MgSnSi2O6 (space group R3), sheet, 1 layer | rev-vdW-DF2 | energy of formation: -2.47 eV/atom
Y₃AuZn₂ (space group P3̄m1) | r2SCAN+SOC | energy of formation: -0.60 eV/atom
V₃Rh₂ (space group I4/mmm) | r²SCAN | energy of formation: -0.30 eV/atom
SbSeCl (space group C2/m) | PET-MAD-S 1.6+D3(BJ) (machine-learned potential) | energy of formation: -0.65 eV/atom
RhCu5 (space group C2/m) | r²SCAN | energy of formation: 0.02 eV/atom
Sn₃Se₂S₄ (space group P1̄) | r2SCAN+D3(BJ) | energy of formation: -0.53 eV/atom
AgCu3Ni2Sn2 (space group R-3m) | BEEF-vdW (remark: doubtful: it includes the strain energy of another functional's geometry) | energy of formation: 0.00 eV/atom
ZrSn₂S₄Se₂ (space group C2/m) | rVV10 | energy of formation: -0.79 eV/atom